When LaPtAs (space group I41md) (+3% biaxial strain in the (110) plane) is calculated with HSE03, the average DOS within approximately ±0.2 eV of the Fermi level is 0.371 states/eV per atom, the E(ε) − E(0) is 21.83 meV per atom and the mean in-plane stress σ∥ (positive = tensile) is 4.880 GPa.

When PbCdCu2S4 (space group I-42m, no. 121) is calculated with LDA, the average DOS within approximately ±0.2 eV of the Fermi level is 0.243 states/eV per atom.

When SnGe3C2 (space group Cm) (at 4 GPa) is calculated with r2SCAN (remark: doubtful), the average DOS within approximately ±0.2 eV of the Fermi level is 0.252 states/eV per atom.

We ran MS2 on AgPd3Hf2 (space group P4mm, no. 99) (-0.5% uniaxial strain along [001]) and found that its average DOS within approximately ±0.2 eV of the Fermi level is 0.378 states/eV per atom.

When Al2GaP3 (space group Immm, no. 71) is calculated with HSE06, the average DOS within approximately ±0.2 eV of the Fermi level is 0.347 states/eV per atom.

We ran HSEsol+SOC on Ni2Y2Te (space group P-6m2, no. 187) and found that its average DOS within approximately ±0.2 eV of the Fermi level is 0.714 states/eV per atom.

We ran HSE12 on In5NiTi (space group P4/mmm, no. 123) and found that its average DOS within approximately ±0.2 eV of the Fermi level is 0.360 states/eV per atom.

We ran LDA on Hf3RuCN3 (space group Pm-3m) and found that its average DOS within approximately ±0.2 eV of the Fermi level is 0.433 states/eV per atom.

We ran SCAN on BiAgCd (space group P63mc, no. 186) and found that its average DOS within approximately ±0.2 eV of the Fermi level is 0.353 states/eV per atom.

When AlZnPdRh (space group P4mm, no. 99) (+1.5% uniaxial strain along [110]) is calculated with r2SCAN, the average DOS within approximately ±0.2 eV of the Fermi level is 0.274 states/eV per atom, the mean magnitude of the group velocity on the Fermi surface is 6.510 10⁵ m/s, the E(ε) − E(0) is 2.230 meV per atom and the applied uniaxial stress (σ > 0 for tension) is 3.415 GPa.

When Rh4TaMg3 (space group R-3m, no. 166) is calculated with PBEsol, the average DOS within approximately ±0.2 eV of the Fermi level is 0.283 states/eV per atom, the shear modulus (VRH average) is 80.12 GPa, the E_Hill is 205.7 GPa, the c11 is 273.8 GPa, the c12 is 110.8 GPa and the c13 is 93.31 GPa.

We ran LDA on ZrHfCN (space group Pmn21, no. 31) and found that its average DOS within approximately ±0.2 eV of the Fermi level is 0.235 states/eV per atom.

When AlLuY2O (space group P4/mmm, no. 123) (at 5 GPa) is calculated with HSE06, the average DOS within approximately ±0.2 eV of the Fermi level is 0.505 states/eV per atom.

When ordered Sn0.4Si0.4Ge0.2 (space group R3m, no. 160) (-0.8% uniaxial strain along [0001]) is calculated with PBEsol, the average DOS within approximately ±0.2 eV of the Fermi level is 0.054 states/eV per atom, the E(ε) − E(0) is 0.615 meV per atom and the applied uniaxial stress (σ > 0 for tension) is -0.956 GPa.

We ran mBEEF on V5Ge (space group Cmmm) (at 5 GPa) and found that its average DOS within approximately ±0.2 eV of the Fermi level is 0.841 states/eV per atom.

When CoCeGe3 (space group I4mm, no. 107) (+1% uniaxial strain along [100], other dimensions held) is calculated with HSE06, the average DOS within approximately ±0.2 eV of the Fermi level is 0.410 states/eV per atom, the E(ε) − E(0) is 0.800 meV per atom and the applied uniaxial stress (σ > 0 for tension) is 1.724 GPa.